MAX-phase V2CGe, +3.38% shear strain between [1-100] and [11-20] by HSE06 → computed electronic band gap 0.00 eV [measured: unstrained V2CGe (MAX phase, P63/mmc): band gap = 0 eV (a metal, no gap)]
Zr3MoC2N2 in P-6m2 by r2SCAN-L → volume per atom 11.8 Å³/atom